DFT results

FeCo₃ in I4/mmm, (100) face, film thickness 5.2 Å | HSE06 | magnetic moment per atom 2.2 μ_B/atom